Computed values

orthorhombic BBaBiO4 (Pnma), (1 0 0) face, terminated by BiO3B over O, from the bulk band edges
functional: r2SCAN meta-GGA
ionisation energy: 6.62 eV